First-principles data

Task: estimate the r2SCAN+U result for NbTiO4 [C2/m].
Answer: elastic constant (C46) 6.4 GPa

Task: estimate the r2SCAN result for AgPt2Y3 [Cmmm].
Answer: elastic constant (C11) 145 GPa, elastic constant (C12) 78.0 GPa, elastic constant (C13) 78.5 GPa, elastic constant (C22) 153 GPa, elastic constant (C23) 82.7 GPa and elastic constant (C33) 151 GPa

Task: estimate the r2SCAN result for LaTiRh2Al [I-4m2].
Answer: elastic constant (C11) 140 GPa, elastic constant (C12) 109 GPa, elastic constant (C13) 101 GPa, elastic constant (C33) 151 GPa, elastic constant (C44) 2.1 GPa and elastic constant (C66) 34.0 GPa

Q: What does r2SCAN give for Ca3Hf2ZrN6 [C2/m]?
A: The elastic constant (C44) is 121 GPa, the elastic constant (C55) is 120 GPa, the elastic constant (C66) is 151 GPa, the elastic constant (C15) is -3.0 GPa, the elastic constant (C25) is 3.1 GPa and the elastic constant (C35) is 0.0 GPa.

Task: estimate the r2SCAN+rVV10 result for C14H16N2O6Zn [P-1].
Answer: elastic constant (C24) 0.9 GPa, elastic constant (C25) -1.6 GPa, elastic constant (C26) -2.9 GPa, elastic constant (C34) 0.4 GPa, elastic constant (C35) -7.7 GPa and elastic constant (C36) -3.5 GPa

Task: estimate the r2SCAN result for AuNi3P8 [R-3].
Answer: elastic constant (C11) 270 GPa, elastic constant (C12) 69.2 GPa, elastic constant (C13) 96.9 GPa, elastic constant (C33) 256 GPa, elastic constant (C44) 125 GPa and elastic constant (C14) 32.6 GPa

Task: estimate the r2SCAN result for Ba3Cu2Ge4 [C2/m].
Answer: elastic constant (C46) -0.1 GPa

Task: estimate the r2SCAN+U result for FeN2H6PO4 [P21/c].
Answer: elastic constant (C44) 37.2 GPa, elastic constant (C55) 22.4 GPa, elastic constant (C66) 20.9 GPa, elastic constant (C15) 3.8 GPa, elastic constant (C25) 1.4 GPa and elastic constant (C35) -2.7 GPa

Q: What does r2SCAN give for AlAuV2 [I4/mmm]?
A: The elastic constant (C11) is 167 GPa, the elastic constant (C12) is 155 GPa, the elastic constant (C13) is 89.8 GPa, the elastic constant (C33) is 282 GPa, the elastic constant (C44) is 112 GPa and the elastic constant (C66) is 112 GPa.

Q: What does r2SCAN+rVV10 give for C9H6EuN3O7 [P-1]?
A: The elastic constant (C45) is 0.8 GPa, the elastic constant (C46) is 4.4 GPa and the elastic constant (C56) is 0.1 GPa.

Task: estimate the r2SCAN+rVV10 result for indium monoselenide [C2/m].
Answer: elastic constant (C11) 86.3 GPa, elastic constant (C12) 15.2 GPa, elastic constant (C13) 19.3 GPa, elastic constant (C22) 60.5 GPa, elastic constant (C23) 9.1 GPa and elastic constant (C33) 27.8 GPa

Task: estimate the r2SCAN result for ZnCaOSe [Cmc21].
Answer: elastic constant (C11) 128 GPa, elastic constant (C12) 55.5 GPa, elastic constant (C13) 30.7 GPa, elastic constant (C22) 99.1 GPa, elastic constant (C23) 40.9 GPa and elastic constant (C33) 145 GPa

Q: What does r2SCAN give for Zn4TiHf [F-43m]?
A: The elastic constant (C11) is 217 GPa, the elastic constant (C12) is 71.7 GPa and the elastic constant (C44) is 81.2 GPa.

Q: What does r2SCAN give for ZnMg6CuO8 [P4/mmm]?
A: The elastic constant (C11) is 293 GPa, the elastic constant (C12) is 112 GPa, the elastic constant (C13) is 114 GPa, the elastic constant (C33) is 303 GPa, the elastic constant (C44) is 136 GPa and the elastic constant (C66) is 134 GPa.

Task: estimate the r2SCAN result for BiGeTeO6 [P-31c].
Answer: elastic constant (C11) 262 GPa, elastic constant (C12) 141 GPa, elastic constant (C13) 98.3 GPa, elastic constant (C33) 165 GPa, elastic constant (C44) 69.1 GPa and elastic constant (C15) 20.6 GPa

Q: What does r2SCAN give for Ca2As3 [P2/c]?
A: The elastic constant (C46) is 2.1 GPa.

Q: What does r2SCAN+rVV10 give for C16H24Mn2N2O10 [P-1]?
A: The elastic constant (C44) is 7.7 GPa, the elastic constant (C55) is 10.6 GPa, the elastic constant (C66) is 28.7 GPa, the elastic constant (C14) is 3.2 GPa, the elastic constant (C15) is 2.4 GPa and the elastic constant (C16) is -12.5 GPa.

Q: What does r2SCAN give for MnVGe [Pnma]?
A: The elastic constant (C44) is 86.5 GPa, the elastic constant (C55) is 64.7 GPa and the elastic constant (C66) is 116 GPa.

Q: What does r2SCAN give for dinickel germanide [Pmmn]?
A: The elastic constant (C11) is 168 GPa, the elastic constant (C12) is 144 GPa, the elastic constant (C13) is 166 GPa, the elastic constant (C22) is 324 GPa, the elastic constant (C23) is 140 GPa and the elastic constant (C33) is 331 GPa.

Task: estimate the r2SCAN result for HfTa2Cr8Al [P3m1].
Answer: elastic constant (C11) 356 GPa, elastic constant (C12) 165 GPa, elastic constant (C13) 170 GPa, elastic constant (C33) 330 GPa, elastic constant (C44) 75.8 GPa and elastic constant (C14) 3.3 GPa

Q: What does r2SCAN give for Mo5Ta2Ti [I4/mmm]?
A: The elastic constant (C11) is 387 GPa, the elastic constant (C12) is 160 GPa, the elastic constant (C13) is 160 GPa, the elastic constant (C33) is 385 GPa, the elastic constant (C44) is 55.8 GPa and the elastic constant (C66) is 57.7 GPa.

Q: What does r2SCAN give for Mn2Cu3Au4 [C2/m]?
A: The elastic constant (C11) is 198 GPa, the elastic constant (C12) is 121 GPa, the elastic constant (C13) is 104 GPa, the elastic constant (C22) is 173 GPa, the elastic constant (C23) is 130 GPa and the elastic constant (C33) is 186 GPa.

Q: What does r2SCAN+rVV10 give for Bi2Sr5Te2S6 [P-3m1]?
A: The elastic constant (C11) is 88.5 GPa, the elastic constant (C12) is 23.5 GPa, the elastic constant (C13) is 24.5 GPa, the elastic constant (C33) is 52.7 GPa, the elastic constant (C44) is 24.6 GPa and the elastic constant (C14) is 9.4 GPa.

Q: What does r2SCAN give for weberite-type TaGd3O7 [C2221]?
A: The elastic constant (C11) is 170 GPa, the elastic constant (C12) is 79.1 GPa, the elastic constant (C13) is 105 GPa, the elastic constant (C22) is 279 GPa, the elastic constant (C23) is 113 GPa and the elastic constant (C33) is 311 GPa.

Q: What does r2SCAN+U give for Ba3MgW2O9 [C2]?
A: The elastic constant (C46) is -2.2 GPa.

Task: estimate the r2SCAN result for Ga2RhY2 [C2/m].
Answer: elastic constant (C11) 128 GPa, elastic constant (C12) 71.3 GPa, elastic constant (C13) 49.0 GPa, elastic constant (C22) 131 GPa, elastic constant (C23) 75.0 GPa and elastic constant (C33) 148 GPa

Task: estimate the r2SCAN result for ScLaGe [P4/nmm].
Answer: elastic constant (C11) 112 GPa, elastic constant (C12) 38.7 GPa, elastic constant (C13) 38.0 GPa, elastic constant (C33) 115 GPa, elastic constant (C44) 36.6 GPa and elastic constant (C66) 42.5 GPa

Q: What does r2SCAN give for Sn3La5 [P63/mcm]?
A: The elastic constant (C11) is 92.4 GPa, the elastic constant (C12) is 37.2 GPa, the elastic constant (C13) is 29.8 GPa, the elastic constant (C33) is 64.7 GPa and the elastic constant (C44) is 26.8 GPa.

Task: estimate the r2SCAN result for BiNb6Sb [Pm-3].
Answer: elastic constant (C11) 320 GPa, elastic constant (C12) 102 GPa and elastic constant (C44) 64.3 GPa

Task: estimate the r2SCAN+rVV10 result for C8H8BiCl3N4 [P-1].
Answer: elastic constant (C11) 29.2 GPa, elastic constant (C12) 13.7 GPa, elastic constant (C13) 11.3 GPa, elastic constant (C22) 27.0 GPa, elastic constant (C23) 11.5 GPa and elastic constant (C33) 19.9 GPa

Task: estimate the r2SCAN result for ZnCu5 [P-62m].
Answer: elastic constant (C11) 235 GPa, elastic constant (C12) 133 GPa, elastic constant (C13) 93.1 GPa, elastic constant (C33) 275 GPa and elastic constant (C44) 40.9 GPa

Q: What does r2SCAN+rVV10 give for HgH4TeO6 [Pna21]?
A: The elastic constant (C44) is 18.7 GPa, the elastic constant (C55) is 28.1 GPa and the elastic constant (C66) is 18.9 GPa.